First-principles data

We ran HSE06-D3(BJ)//r2SCAN+rVV10 with a ωB97M-V cluster correction on the etch step (*Si)2(*SiH)SiCl + HF(g) → (*Si)2SiClF + *SiH2 (HF breaking the Si-Si dimer bond) on Si(100)-2×1 with the dangling bond of every dimer atom saturated by one H (1.18 nm² cell) (remark: not checked against measurements) and found that its pre-reaction adsorption energy (negative = favorable) is -0.29 eV and its ΔE_rxn from isolated reactants to product is -1.37 eV.